1. Ag2O2Pd in No. 71: r2SCAN theoretical E_g (direct) 0.630 eV
2. Hf3TiS8, sheet, on the lattice of Hf3TiSe8: GW (G0W0 from r2SCAN) theoretical E_g (direct) 2.708 eV
3. In3SbSe6 in No. 11, using the SbIn3S6 cell parameters: TASK theoretical E_g (direct) 1.858 eV
4. NNa3O3Se in No. 161, using the Ag3NO3Se cell parameters: M06-2X theoretical E_g (direct) 6.371 eV
5. As5GaSe6Te3 in No. 156: CAM-B3LYP theoretical E_g (direct) 3.492 eV
6. F8Ge2Zr in No. 12, -0.5% [010] uniaxial strain: HSE06 theoretical E_g (direct) 5.683 eV
7. AlAs2In6Sb5 in No. 8: B1WC theoretical E_g (direct) 0.369 eV
8. ClF6K in No. 166, under biaxial strain of +1.6% in the (11-20) plane, other dimensions fixed: vdW-DF3-opt1 theoretical E_g (direct) 3.484 eV
9. O4SnW in No. 52, [001], [100] shear strain component = +1.5%: HSEsol theoretical E_g (direct) 2.185 eV [lab value: unstrained O4SnW (β, cubic, P213): band gap = 2.6 eV]
10. Y2TaNbO8 in P2, on the lattice of In2TaNbO8: DD-RSH-CAM theoretical E_g (direct) 6.541 eV, 50th-percentile optical transition energy 11.50 eV
11. BaLi2O4Sn in No. 121: LDA theoretical E_g (direct) 2.720 eV
12. GeIn2Te in No. 122: r2SCAN+D3(BJ) theoretical E_g (direct) 0.251 eV